DFT results

InGeTe3 in P-31m
functional: HSE06+D3(BJ)
theoretical E_gap: 0.69 eV

Fe3Co4NiB4 in Cm
functional: HSE06
density of electronic states g(E) within roughly 0.4 eV on either side of the Fermi level: 0.220 states/eV per atom
spin polarisation near the Fermi level: 4.58 %
highest spin magnetic moment among all atomic sites: 3.194 Bohr magnetons